Computed values

Task: estimate the r2SCAN meta-GGA result for orthorhombic TiLu2O5 [Ama2].
Answer: G 55 GPa and elastic modulus 147 GPa

Q: What does r2SCAN meta-GGA give for monoclinic Sc2GeTe4 [C2/m]?
A: The G is 27 GPa and the elastic modulus is 65 GPa.

Q: What does r2SCAN meta-GGA give for MnFe6Ge [Fm-3m]?
A: The G is 58 GPa and the elastic modulus is 151 GPa.

Task: estimate the DFT (PBEsol) result for WFeP [Pnma].
Answer: G 128 GPa and elastic modulus 339 GPa

Task: estimate the r2SCAN meta-GGA result for LiNb5Ru6 [Immm].
Answer: G 83 GPa and elastic modulus 222 GPa

Q: What does r2SCAN meta-GGA give for tetragonal SnNi8 [I4/mmm]?
A: The G is 84 GPa and the elastic modulus is 222 GPa.

Q: What does r2SCAN meta-GGA give for beta-Zn3(PO4)2 [P21/c]?
A: The G is 34 GPa and the elastic modulus is 89 GPa.

Task: estimate the r2SCAN+rVV10 result for orthorhombic distrontium copper trioxide (Sr2CuO3) [Immm].
Answer: G 63 GPa and elastic modulus 159 GPa